DFT results

formula, symmetry, system, method, remark, result
"OH-terminated m-HfO2(-111) (terminal OH: 2.3 nm⁻², bridging OH: 2.3 nm⁻²)", -, "Sn atom (in C4H13N2OSn; bonded to 2 N and O, and to 2 O of the surface) of the adsorbed product of the step O-Sn(NMe2)3* + H2O → O-Sn(NMe2)2(OH)* + HNMe2 (earlier: Sn(NMe2)4 binds at O-H and loses NMe2 as HNMe2), adsorbed at a surface density of 0.76 × 10¹⁴ per cm²", PBEsol ΔSCF on r2SCAN+rVV10 geometries, not checked against measurements; the product may have lower forms, core-level Sn 3d5/2 binding-energy shift (relative to Sn bonded to 4 N in gaseous Sn(NMe2)4) 0.09 eV
interstitial hydrogen in amorphous gallium tin zinc oxide (Ga:Sn:Zn = 1:2:4), -, "q = -1, H–Zn = 1.71 and 1.90 Å, nearest O at 2.42 Å from H", r2SCAN, a learned potential made the glass; this method's wavenumbers just missed their lab check, highest harmonic wavenumber of H 1251 cm-1; Bader charge of H -0.48 e
monoclinic ZrO2, P2_1/c, "pair made of a Hf dopant on a Zr site and a Ca dopant on a Zr site, charge -2, atom: Hf with 7 O at 2.07 to 2.23 Å, part of the defect", r2SCAN, -, Bader charge of Hf (ground state) 2.64 e
ordered GeSe0.25S0.75, P-1, "Pb dopant on a Ge site, ordered-alloy cell, site 2i, S coordination number 3, mean interatomic distance to these S atoms 2.44 Å", DD-RSH-CAM, -, only stable charge 0.00 e